First-principles data

| crystal | case | functional | closest bonding distance of adsorbate Se to surface Cu [Å] |
|---|---|---|---|
| H2Se adsorbed on bare Cu(111) | coverage 1.14 per nm², intact | RPBE | 2.67 |